formula & symmetry & method & result \\
\hline
Y4RhSeS2 & P2/m & DFT (r2SCAN) & d$_{NN}$(Y–Rh) 2.75 Å; d$_{NN}$(Y–S) 2.77 Å; d$_{NN}$(Y–Se) 2.88 Å \\
Ba3YAl2O8 & P2/c & DFT (r2SCAN) & d$_{NN}$(Al–O) 1.76 Å; d$_{NN}$(Y–O) 2.22 Å; d$_{NN}$(Ba–O) 2.54 Å \\